{"formula": "NbCo3Ni3Al", "sg": "Amm2", "case": "neutral Co vacancy (site 2 of 2), 32-atom cell", "xc": "vdW-DF", "density of states within about 0.4 eV of the Fermi level [states/eV per atom]": 1.036, "spin polarisation near the Fermi level [%]": -31.43, "net spin moment of the cell [μB]": 8.614, "largest spin moment on one atom [μB]": 0.823}
{"formula": "Ta₁₁Nb", "sg": "Cmmm, No. 65", "xc": "PBEsol", "density of states within about 0.4 eV of the Fermi level [states/eV per atom]": 1.316}
{"formula": "ThPo₂Br₂", "sg": "C2/m, No. 12", "case": "Br-site Se, 1 in 12", "xc": "PBEsol", "density of states within about 0.4 eV of the Fermi level [states/eV per atom]": 0.200}
{"formula": "Sr₃PdGa₃", "sg": "P1̄, No. 2", "xc": "r²SCAN+SOC", "density of states within about 0.4 eV of the Fermi level [states/eV per atom]": 0.667}
{"formula": "WTi3O8", "sg": "Pmm2", "case": "neutral O vacancy (site 4 of 6), 24-atom cell", "xc": "r²SCAN+rVV10", "remark": "doubtful: the average over energy may be far from the value at the Fermi level itself, and can even change the other way", "density of states within about 0.4 eV of the Fermi level [states/eV per atom]": 0.319}
{"formula": "Ta₅WC₆", "sg": "C2/m, No. 12", "xc": "PBEsol", "density of states within about 0.4 eV of the Fermi level [states/eV per atom]": 0.338, "shear modulus (Hill average) [GPa]": 233.6, "Young's modulus (Hill average) [GPa]": 573.6, "Poisson's ratio (Hill average)": 0.228, "longitudinal speed of sound in a polycrystal [km/s]": 6.681, "transverse speed of sound in a polycrystal [km/s]": 3.967}
{"formula": "ZrTi₂TaN₄", "sg": "P2/m, No. 10", "case": "Ta-site Sb, 1 in 4", "xc": "HSE06", "density of states within about 0.4 eV of the Fermi level [states/eV per atom]": 0.311}
{"formula": "La3InGe", "sg": "Fmmm", "case": "Zn substituting for In, 1 in 6", "xc": "r²SCAN+SOC", "density of states within about 0.4 eV of the Fermi level [states/eV per atom]": 0.783}
{"formula": "CoNi7Ge4", "sg": "Pm", "xc": "r2SCAN", "density of states within about 0.4 eV of the Fermi level [states/eV per atom]": 0.472}
{"formula": "Mg2TiSn", "sg": "P4/mmm", "case": "Pb substituting for Mg, 1 in 16", "xc": "HSE12", "density of states within about 0.4 eV of the Fermi level [states/eV per atom]": 0.378}
{"formula": "Ti₄Ta₃NbC₈", "sg": "C2/m, No. 12", "case": "C-site P (site 2 of 4), 12.5% P", "xc": "SCAN+rVV10", "density of states within about 0.4 eV of the Fermi level [states/eV per atom]": 0.341}
{"formula": "ZrPdNiSn", "sg": "F4̄3m, No. 216", "case": "Zr-site Ta, 1 in 8", "xc": "r²SCAN+rVV10", "density of states within about 0.4 eV of the Fermi level [states/eV per atom]": 0.451}
{"formula": "Ti₃Co", "sg": "Cmcm, No. 63", "case": "neutral interstitial O, 24-atom cell", "xc": "r2SCAN", "density of states within about 0.4 eV of the Fermi level [states/eV per atom]": 1.068}
{"formula": "rock-salt ScSe", "sg": "Fm-3m", "case": "Ta substituting for Sc, 1 in 16", "xc": "rev-vdW-DF2", "density of states within about 0.4 eV of the Fermi level [states/eV per atom]": 0.628}
{"formula": "Hf3Ti2NbO10", "sg": "Cm", "case": "neutral Hf vacancy (site 1 of 3), 48-atom cell", "xc": "vdW-DF2", "density of states within about 0.4 eV of the Fermi level [states/eV per atom]": 0.447, "spin polarisation near the Fermi level [%]": 8.21, "net spin moment of the cell [μB]": 0.877, "largest spin moment on one atom [μB]": 0.563}
{"formula": "BaIn₂Sb", "sg": "P4mm, No. 99", "case": "neutral antisite In on the Ba sublattice, 32-atom cell", "xc": "r²SCAN+D4", "density of states within about 0.4 eV of the Fermi level [states/eV per atom]": 0.228}
{"formula": "BaInO₃", "sg": "Pm3̄m, No. 221", "case": "neutral missing Ba atom, 35-atom cell", "xc": "r2SCAN", "density of states within about 0.4 eV of the Fermi level [states/eV per atom]": 1.037}
{"formula": "Pt₆NbAl₈", "sg": "P3̄1m, No. 162", "case": "far pair", "xc": "HSE03", "density of states within about 0.4 eV of the Fermi level [states/eV per atom]": 0.248}
{"formula": "TiCrN₂", "sg": "P3̄m1, No. 164", "case": "Cr-site Sn (site 1 of 2), 1 in 12", "xc": "HSE06", "remark": "not the ground state", "density of states within about 0.4 eV of the Fermi level [states/eV per atom]": 0.185, "spin polarisation near the Fermi level [%]": -18.14, "net spin moment of the cell [μB]": 28.99, "largest spin moment on one atom [μB]": 2.664}
{"formula": "Ca₂TaPt₃Ge₄", "sg": "P4̄m2, No. 115", "case": "neutral missing Pt atom (8-fold site), 30-atom cell", "xc": "PBEsol", "density of states within about 0.4 eV of the Fermi level [states/eV per atom]": 0.449}
{"formula": "HfFe₄Pt", "sg": "F4̄3m, No. 216", "xc": "rMS-RPBEl", "density of states within about 0.4 eV of the Fermi level [states/eV per atom]": 0.823, "spin polarisation near the Fermi level [%]": -28.46, "largest spin moment on one atom [μB]": 2.129}
{"formula": "Mg₉In₂Sn", "sg": "P4/mmm, No. 123", "case": "neutral native In interstitial, 24-atom cell", "xc": "r2SCAN", "density of states within about 0.4 eV of the Fermi level [states/eV per atom]": 0.363}
{"formula": "rock-salt InP", "sg": "Fm3̄m, No. 225", "case": "In-site Y, 1 in 16", "xc": "HSE12", "density of states within about 0.4 eV of the Fermi level [states/eV per atom]": 0.351}
{"formula": "AlB2-type TaB₂", "sg": "P6/mmm, No. 191", "case": "B-site Se, 1 in 16", "xc": "AM05", "density of states within about 0.4 eV of the Fermi level [states/eV per atom]": 0.360}